Computed values

Crystal & Space group & Case & Functional & Average nearest-neighbour interatomic distance [Å] & Mean distance between the silver site and the 3 closest atoms [Å] \\
\hline
Sr$_{2}$NiAg & No. 194 & on the lattice of Sr2NiCu & r2SCAN meta-GGA & 2.808 & 2.422 \\